Compound & Space group & System & Functional & Remark & Result \\
\hline
rhombohedral Ni3C & - & - & rev-vdW-DF2 & not checked against measurements & ΔHf(298 K), harmonic approximation 0.026 eV per atom \\
wurtzite AlN & P63mc & O on N's site, charge +1, no free-carrier scattering, averaged over directions & r²SCAN + T-matrix and Boltzmann transport & this method missed its lab check on dopants that give free carriers; the defect's scattering is probably a little low & critical defect concentration for a 10% drop in κL at 300 K 6.8e+19 cm⁻³ \\
α-cristobalite SiO2 (101) with silanol number αOH = 4.9 nm⁻² (single silanols) & - & Cl atom (in C3H7Cl2Si; bonded to Si; accepting an H bond from O; one of 2 alike) of the adsorbed product of the step O-H* + Si(nPr)Cl3 → O-Si(nPr)Cl2* + HCl, θ = 0.61 nm⁻² & r²SCAN on r²SCAN+rVV10 geometries & the product may have lower forms & initial-state Bader charge of Cl (no core hole) -0.74 e; atoms-in-molecules (AIM) charge on Cl with the core vacancy present and its charge counted 0.02 e; adsorbate Bader electron gain in the core-hole state (overstates charge transfer) 0.10; max–min spread in initial-state Cl 2p3/2 chemical shifts among like atoms 0.12 eV \\
bare Cu(111) & - & reaction [C2H3O2]* + Hf(NMe2)4 → NMe2* + [C2H3O2]Hf(NMe2)3* (Hf(NMe2)4 = tetrakis(dimethylamido)hafnium) at a full inhibitor layer of acetic acid (bound by AcOH → C2H3O2* + ½ H2; 6.7 per nm²), 1.48 nm² cell, gas at 10 Pa & transition-state theory on r²SCAN+rVV10 & not checked against measurements; a lower path may exist; from a constrained structure, not a true saddle; with estimated vibrations & log10 of the frequency factor for reaction of the adsorbed molecule in s⁻¹ at 250 °C 9.9; decadic logarithm of the rate coefficient in s⁻¹ for reaction out of the adsorbed state at 250 °C -17.0 \\